crystal & symmetry & case & method & remark & result \\
\hline
RbGd$_2$CuSe$_4$ (rubidium gadolinium copper selenide) & Cmcm & (001) surface, terminated by half a plane of RbCuSe, with Se beneath, from the bulk band edges & r2SCAN+rVV10 & - & ionization potential 4.5 eV \\
Ru$_3$IrO$_8$ (ruthenium iridium oxide) & Immm & dilute Cu impurity & r2SCAN & it replaces Ir; with a chemical potential of -0.73 eV for the replaced atom & heat of solution from its element 0.38 eV \\
La$_4$Bi$_2$S$_9$ (lanthanum bismuth sulfide) & Pnma & $\mathrm{S_{i}}$ defect, in the growth limit that most favours this defect & r2SCAN+rVV10 with HSE06 band edges & further charges may be stable & formation energy with Fermi level in mid gap 1.50 eV \\
L12 ZrIr$_3$ & Pm-3m & (100) surface, terminated by half a plane of Ir, with ZrIr beneath & r2SCAN & - & tensile surface stress averaged over directions 1.5 N/m \\
ScO & Pmmn & (010) surface, ending in half a plane of ScO over O & r2SCAN & - & work function 3.2 eV \\
Ba$_5$Bi$_2$O$_9$(O$_2$) & C2 & (001) surface, terminated by half a plane of O, with Ba, O and O beneath, from the bulk band edges & r2SCAN & - & electron affinity 1.6 eV \\
ordered Mg$_{0.125}$Cd$_{0.875}$O & P3m1 & - & r2SCAN with HSE06 band edges & - & p type limit above valence band 0.47 eV; n type limit below conduction band -2.05 eV \\
cubic diamond (carbon) & - & ($\mathrm{B_{C}}$ + $\mathrm{C_{i}}$) complex & HSE06 & - & binding energy (positive if they attract) (B_C(-1) + C_i(+1) + h⁺ → B_C–C_i(+1)) 2.84 eV; binding energy (positive if they attract) (B_C(-1) + C_i(+1) → B_C–C_i(0)) 1.64 eV; binding energy (positive if they attract) (B_C(-1) + C_i(0) → B_C–C_i(-1)) 0.35 eV; binding energy (positive if they attract) (B_C(-1) + C_i(-1) → B_C–C_i(-2)) -0.50 eV \\
CuPt-ordered GaAs$_{0.5}$P$_{0.5}$ & R3m & (01-18) surface, Ga$_2$AsP-terminated, with Ga$_2$AsP beneath, from the bulk band edges & r2SCAN & - & ionization potential 5.2 eV \\
LaIr$_2$B$_2$C & I4/mmm & - & r2SCAN & - & volume 13 Å³ per atom \\
monoclinic hafnium oxide & P2$_1$/c & ($\mathrm{Ca_{Hf}}$ + $\mathrm{Mg_{Hf}}$) complex & HSE06 & the host may rearrange around Ca_Hf–Mg_Hf(-2) & metastable transition level above valence band (-1/-2) 1.28 eV; metastable transition level below conduction band (-1/-2) 4.41 eV; metastable transition level above valence band (-2/-3) 2.19 eV; metastable transition level below conduction band (-2/-3) 3.50 eV \\
Zn4Se3S & R3m & interstitial S, in the growth that favours it most & r2SCAN with HSE06 band edges & - & formation energy with Fermi level in mid gap 2.12 eV \\